Compound; Symmetry; System; Functional; Near-Fermi-level density of states (DOS, window half-width ≈ 0.2 eV) [states/eV per atom]
Ti₄CN₃ (1 1 0) surface; P2/c; film 7.6 angstroms in thickness; HSEsol; 0.188